Calculated properties

Q: What does r2SCAN give for Ca₅Ni₁₇Ge₈ (Amm2)?
A: The nickel 3d occupation number per atom is 8.9, the Ni 3d-band center vs. E_F (occupied states) is -1.97 eV, the germanium 4s occupation number per atom is 1.5, the Ge 4s-band center vs. E_F (occupied states) is -9.58 eV, the germanium 4p occupation number per atom is 3.4 and the Ge 4p-band center vs. E_F (occupied states) is -3.85 eV.

Q: What does r2SCAN give for Hf₂MnRu (Fm-3m)?
A: The hafnium 5d occupation number per atom is 3.0, the Hf 5d-band center vs. E_F (occupied states) is -2.43 eV, the manganese 3d occupation number per atom is 5.9, the Mn 3d-band center vs. E_F (occupied states) is -1.77 eV, the ruthenium 4d occupation number per atom is 7.3 and the Ru 4d-band center vs. E_F (occupied states) is -2.74 eV.

Q: What does r2SCAN give for InIrO4 (P21/c)?
A: The oxygen 2p occupation number per atom is 4.8 and the O 2p-band center vs. E_F (occupied states) is -3.87 eV.

Task: estimate the r2SCAN+rVV10 result for BaAg₃Bi₂ (C2/m).
Answer: bismuth 6p occupation number per atom 4.2 and Bi 6p-band center vs. E_F (occupied states) -2.49 eV

Task: estimate the r2SCAN result for Ca3PtZn2 (Pnma).
Answer: platinum 5d occupation number per atom 9.5, Pt 5d-band center vs. E_F (occupied states) -3.33 eV, zinc 3d occupation number per atom 10 and Zn 3d-band center vs. E_F (occupied states) -7.40 eV

Q: What does r2SCAN give for Ta₂FeCoRh₂Zn₂ (P-4m2)?
A: The rhodium 4d occupation number per atom is 8.4, the Rh 4d-band center vs. E_F (occupied states) is -3.36 eV, the zinc 3d occupation number per atom is 9.9 and the Zn 3d-band center vs. E_F (occupied states) is -7.22 eV.

Q: What does r2SCAN+U give for La₃LuCu₂O₈ (P4mm)?
A: The lanthanum 5d occupation number per atom is 1.2, the barycentre of the filled part of the La 5d band referenced to the valence band edge E_v is -2.28 eV, the lanthanum 4f occupation number per atom is 0.2, the barycentre of the filled part of the La 4f band referenced to the valence band edge E_v is -1.23 eV, the lutetium 5d occupation number per atom is 1.2 and the barycentre of the filled part of the Lu 5d band referenced to the valence band edge E_v is -2.39 eV.

Task: estimate the r2SCAN+rVV10 result for K2AmCl6 (P21/c).
Answer: potassium 3p occupation number per atom 6.0, barycentre of the filled part of the K 3p band referenced to the valence band edge E_v -11.69 eV, americium 6d occupation number per atom 2.2, americium 5f occupation number per atom 6.0, barycentre of the filled part of the Am 5f band referenced to the valence band edge E_v -1.29 eV and chlorine 3p occupation number per atom 5.4